formula	system	method	remark	net Rh growth per cycle (100 °C) [atoms/nm²]
Rh deposition on an Rh(111) substrate by thermal ALD with sequential exposures to Rh(C5H7O2)(CO)2 and CH3OH	doses: 10 Pa for 2 s then 100 Pa for 10 s, with 5 s purges, acac: acetylacetonate	a mean-field microkinetic model on rev-vdW-DF2 (worse than guessing on published processes)	this model missed its lab check; the model has no sink for the precursor's carbon, so any that stays limits growth; saturation is unsure, as dense layers rebuild the surface; no growth of Rh, with solid C favoured; that may be false, as this functional puts deposition too far uphill	0.011